Computed values

* Al$_2$In$_3$N$_4$As [R3m], (10$\bar{1}$0) plane strained biaxially by -3%, remaining dimensions unchanged: PET-OMat-S (machine-learned potential) (remark: without LO-TO splitting) highest Γ-point phonon frequency 779 cm^-1
* WTiRu2C4 [Pmm2]: SevenNet-0 (machine-learned potential) (remark: without LO-TO splitting) highest Γ-point phonon frequency 623 cm^-1
* ordered Hg$_{0.75}$Zn$_{0.25}$S$_{0.75}$Te$_{0.25}$ [Pm], using the Cd$_3$ZnS$_3$Te cell parameters: SevenNet-0 (machine-learned potential) (remark: without LO-TO splitting) highest Γ-point phonon frequency 263 cm^-1
* Zr4CoPd [P4/mmm]: GGA-PBEsol (remark: without LO-TO splitting) highest Γ-point phonon frequency 223 cm^-1
* CrSi2-type tantalum digermanide: r²SCAN (remark: without LO-TO splitting) highest Γ-point phonon frequency 250 cm^-1
* CaFe2I6 [C2/m]: r2SCAN+rVV10 (remark: without LO-TO splitting) highest Γ-point phonon frequency 219 cm^-1
* Ti$_2$NbTaC$_3$ [R3m]: PET-MAD-S 1.6 (machine-learned potential) (remark: without LO-TO splitting) highest Γ-point phonon frequency 692 cm^-1
* La6Ga2NO [Fm-3m]: PET-OMAD-S (machine-learned potential) (remark: without LO-TO splitting) highest Γ-point phonon frequency 348 cm^-1
* barium orthogermanate (Ba$_2$GeO$_4$) [I4/mmm], +2% axial strain in the [001] direction: GGA-PBEsol (remark: without LO-TO splitting) highest Γ-point phonon frequency 501 cm^-1
* In$_2$Zr$_3$Lu [P$\bar{3}$m1]: HSE (remark: without LO-TO splitting) highest Γ-point phonon frequency 196 cm^-1
* NaBTiO4 [I-4]: PET-OMat-S (machine-learned potential) (remark: without LO-TO splitting) highest Γ-point phonon frequency 944 cm^-1
* HgLiFrS$_2$ [I$\bar{4}$m2], shear strain of +1.5% between the [110] and [001] directions: r²SCAN (remark: without LO-TO splitting) highest Γ-point phonon frequency 296 cm^-1
* WNb [Fd$\bar{3}$m], -1% axial strain in the [001] direction: HSE (remark: without LO-TO splitting) highest Γ-point phonon frequency 260 cm^-1
* PtSiS [Pca2$_1$]: SevenNet-0+D3(BJ) (machine-learned potential) (remark: without LO-TO splitting) highest Γ-point phonon frequency 417 cm^-1
* Co$_6$Ti$_4$MgLu [I4/mmm]: GGA-PBEsol (remark: without LO-TO splitting) highest Γ-point phonon frequency 308 cm^-1
* In5N2As3 [I-4m2]: r²SCAN (remark: without LO-TO splitting) highest Γ-point phonon frequency 475 cm^-1
* ordered Al$_{0.2}$Ga$_{0.8}$N [I4/m]: PET-OMAD-S+D3(BJ) (machine-learned potential) (remark: without LO-TO splitting) highest Γ-point phonon frequency 619 cm^-1
* AlIn$_5$ [C2/m]: GGA-PBEsol (remark: without LO-TO splitting) highest Γ-point phonon frequency 136 cm^-1
* TlPN$_2$ [Fd$\bar{3}$m], using the CsPN$_2$ cell parameters: GAM (remark: without LO-TO splitting) highest Γ-point phonon frequency 1129 cm^-1
* BiLuO$_3$ [R$\bar{3}$], at p = 2 GPa: r²SCAN (remark: without LO-TO splitting) highest Γ-point phonon frequency 578 cm^-1
* Zn$_3$IrLa$_4$ [P4/mmm]: HSE (remark: without LO-TO splitting) highest Γ-point phonon frequency 153 cm^-1
* lithium zinc arsenide (LiZnAs) [P6$_3$/mmc]: PET-OMAD-S (machine-learned potential) (remark: without LO-TO splitting) highest Γ-point phonon frequency 309 cm^-1
* Al$_2$NP [Pmn2$_1$], biaxial ε$_∥$ = -1%, (001) plane: GGA-PBEsol (remark: without LO-TO splitting) highest Γ-point phonon frequency 636 cm^-1
* Co$_4$ZrSc [F$\bar{4}$3m]: GGA-PBEsol (remark: without LO-TO splitting) highest Γ-point phonon frequency 324 cm^-1
* ordered In$_{0.5}$Al$_{0.5}$P$_{0.5}$As$_{0.5}$ [Pmm2], +0.75% axial strain in the [001] direction: r²SCAN (remark: without LO-TO splitting) highest Γ-point phonon frequency 414 cm^-1
* TaRhCo4 [F-43m]: HSE (remark: doubtful: the run may have ended in a false, metastable or unconverged electronic or spin state; without LO-TO splitting) highest Γ-point phonon frequency 364 cm^-1
* GaCuPdBa [R3m], biaxial ε$_∥$ = -3%, (0001) plane: PET-OMAD-S (machine-learned potential) (remark: without LO-TO splitting) highest Γ-point phonon frequency 235 cm^-1
* Ag$_2$RbFrTe$_2$ [P$\bar{3}$m1]: HISS (remark: without LO-TO splitting) highest Γ-point phonon frequency 132 cm^-1
* InHf$_2$N [R$\bar{3}$m]: HSE (remark: without LO-TO splitting) highest Γ-point phonon frequency 540 cm^-1
* cobalt digermanide (CoGe$_2$) [Cmce], biaxial ε$_∥$ = +1.5%, (001) plane: GGA-PBEsol (remark: without LO-TO splitting) highest Γ-point phonon frequency 286 cm^-1
* ordered Ga$_{0.5}$Al$_{0.5}$BP$_2$ [Pm], biaxial ε$_∥$ = -0.8%, (100) plane: PBE0 (remark: without LO-TO splitting) highest Γ-point phonon frequency 751 cm^-1
* NiNbTa [Ima2]: SevenNet-0 (machine-learned potential) (remark: without LO-TO splitting) highest Γ-point phonon frequency 294 cm^-1